MnFe2Al3 (Cmmm, No. 65) by MS1 -> N(E) within ~0.4 eV of EF 0.484 states/eV per atom, highest spin magnetic moment among all atomic sites 2.936 Bohr magnetons
Be3HgTe4 (P-43m) by SCAN+rVV10 -> cell volume per atom 24.9 Å3/atom
Y3ScAs3S (Amm2, No. 38) by DFT (PBEsol) -> N(E) within ~0.4 eV of EF 0.239 states/eV per atom, G_Hill 58.62 GPa, Young's modulus E in the Hill approximation 143.8 GPa, highest phonon frequency at q = 0 for the cell used in the calculation 278.4 cm-1, alloy formation enthalpy from the Cmmm parent compounds Sc4As3S and Y4As3S 23.15 meV atom⁻¹, polycrystalline Poisson's ratio ν (Hill average) 0.227
PdRh2 (P-3m1) by DFT (PBEsol) -> bulk resistivity at room temperature 8.0 micro-ohm cm
MgIrGa (I4mm) by DFT (r2SCAN) -> cell volume per atom 15.1 Å3/atom
tin(II) chloride (C2/m, No. 12), -1.2% biaxial strain in the (100) plane by DFT-LDA -> lowest optical-branch frequency at the BZ center (negative for an imaginary mode) 38.35 cm-1
WMo5 (C2/m, No. 12) by DFT (PBEsol) -> computed energy gap 0.00 eV
Ba3InO (Pm-3m, No. 221) by LAK -> cell volume per atom 35.0 Å3/atom
CuZnSb (Cmcm), on the lattice of CuZnBi by r²SCAN+rVV10 -> mean distance to the closest neighbouring atom 2.604 Å, ⟨d⟩ from the Sb site to its 6 NNs 2.906 Å
BaAgCuZn (R3m, No. 160) by DFT (r2SCAN) -> ab-plane electron-phonon resistivity at 300 K 18.70 micro-ohm cm, c-axis resistivity due to electron-phonon scattering at 300 K 69.49 micro-ohm cm, λep 0.505, electronic MFP λe (T = 300 K) 6.258 nm
SrAgPO4 (I-4, No. 82), on the lattice of CaAgPO4 by DFT (r2SCAN) -> lowest optical-branch frequency at the BZ center (negative for an imaginary mode) -83.43 cm-1, mean high-frequency relative permittivity 2.680, directionally averaged long-wavelength refractive index 1.637, extraordinary minus ordinary refractive index -0.017
CsLi2F3 (Immm, No. 71) by hybrid DFT (HSE06) -> cell volume per atom 13.7 Å3/atom
Ti2GeSi3 (P4/nmm, No. 129) by PET-OMAD-S (machine-learned potential) -> formation energy per atom -0.43 eV per atom
Au2Ag3 (R-3m, No. 166), on the lattice of Ni2Ag3 by DFT (r2SCAN) -> lowest optical-branch frequency at the BZ center (negative for an imaginary mode) 49.64 cm-1
Pt5CdP (P4/mmm) by DFT (r2SCAN) -> cell volume per atom 15.7 Å3/atom
Mg2Hg2SSe3 (P3m1, No. 156) by HISS -> computed Eg^dir 1.345 eV
AgInTe2 (I-42d), -1.6% biaxial strain in the (100) plane by MACE-MPA-0 (machine-learned potential) -> strain energy per atom 1.753 meV atom⁻¹, average of the two in-plane principal stresses (tension taken as positive) -0.507 GPa
TiNbRu2 (P4/mmm), +1.2% shear strain between [100] and [001] by HSE12 -> lowest optical-branch frequency at the BZ center (negative for an imaginary mode) 139.8 cm-1
Zr2CrN (R-3m, No. 166) by HSE03 -> cell volume per atom 17.0 Å3/atom
NbW2C2 (R-3m) by r²SCAN+SOC -> cell volume per atom 12.0 Å3/atom
ε-tantalum mononitride (P-62m, No. 189) by DFT (r2SCAN) -> cell parameter a 5.201 Å, unit-cell parameter c 2.910 Å, density 14.25 g/cm^3, mean distance to the closest neighbouring atom 2.082 Å [experiment: a = 5.185, c = 2.908 Å (ε, hexagonal, powder, Debye-Scherrer X-ray diffraction), density = 14.36 g/cm³ (hexagonal, theoretical (X-ray) density)]
Sr6AgN (C2/m) by DFT (r2SCAN) -> ⟨d⟩ from the Ag site to its 6 NNs 3.193 Å
GaB5P6 (P31m, No. 157) by DFT (r2SCAN) (remark: doubtful) -> directionally averaged long-wavelength refractive index 3.034
Hg2Mg4SeTe5 (P3m1) by evGW@r²SCAN -> computed Eg^dir 0.871 eV
SrCeHg2 (P4/mmm, No. 123) by DFT-LDA -> magnetic moment per atom 0.24 μB per atom
Zr2In (P63/mmc) by GAM -> lowest optical-branch frequency at the BZ center (negative for an imaginary mode) 59.48 cm-1
Ba3SiSe3SO (Cm, No. 8) by DD-r²SCANH -> computed energy gap 4.33 eV
defect chalcopyrite HgAl2Se4 (I-4, No. 82) by PET-OMAD-S (machine-learned potential) -> G_Hill 19.54 GPa, Young's modulus E in the Hill approximation 49.55 GPa, elastic stiffness coefficient c11 51.59 GPa, elastic stiffness coefficient c12 23.04 GPa, elastic stiffness coefficient c13 29.72 GPa, elastic stiffness coefficient c33 52.82 GPa
CuAl2-type Ta2Ni, +2% biaxial strain in the (100) plane, other dimensions held by EAM (force field) (remark: without LO-TO splitting) -> maximum zone-center phonon frequency (no LO-TO splitting) 276 cm-1
Lu4P3Sb (Cmmm, No. 65) by DFT (r2SCAN) -> formation energy per atom -1.60 eV per atom
Pd2InGa (P4/mmm, No. 123) by DFT (r2SCAN) (remark: without LO-TO splitting) -> maximum zone-center phonon frequency (no LO-TO splitting) 175 cm-1
NbPd2Al3 (P4/mmm, No. 123) by DFT (PBEsol) -> bulk resistivity at room temperature 18.7 micro-ohm cm